Calculations on Pt2 Se3 Te1 (P3m1) (-2% uniaxial strain along [1-100]) with HISS yield a calculated band gap of 0.00 eV.

Calculations on Al1 P3 Si1 Sr1 (P2₁) with PET-OMAD-S (machine-learned potential) yield a shear modulus (Hill average) of 20.66 GPa, a Young's modulus (Hill average) of 56.01 GPa, a highest zone-centre vibration of the computed cell of 488.3 cm⁻¹, a Poisson's ratio (Hill average) of 0.355, a longitudinal speed of sound in a polycrystal of 5.706 km/s and a transverse speed of sound in a polycrystal of 2.703 km/s.

Calculations on Co2 Ir1 Nb1 (P4/mmm) (+0.8% biaxial strain in the (110) plane) with PBEsol yield a volume of 12.8 Å³ per atom.

With r2SCAN+rVV10, we obtain for Bi1 Sc3 Se1 Te5 (Cm) (+1% biaxial strain in the (100) plane) a volume of 30.7 Å³ per atom.

Calculations on Li2 Ru1 Sc3 (P4/mmm) with r2SCAN+rVV10 yield a density of states within about 0.4 eV of the Fermi level of 0.766 states/eV per atom, a spin polarisation near the Fermi level of 15.68 % and a largest spin moment on one atom of 0.519 μB.

Calculations on Nb2 Ta2 Zr1 (C2/m) with optB88-vdW yield a density of states within about 0.2 eV of the Fermi level of 1.571 states/eV per atom.

Calculations on RuB (I41md) with revTPSS yield a density of states within about 0.2 eV of the Fermi level of 0.623 states/eV per atom, a mean Fermi velocity of 3.182 10⁵ m/s and an energy relative to the P-6m2 structure of 77.87 meV/atom.

Calculations on Al1 Mo1 N4 W2 (P3m1) with PBEsol yield a lowest optical phonon at the zone centre (negative if imaginary) of 47.68 cm⁻¹.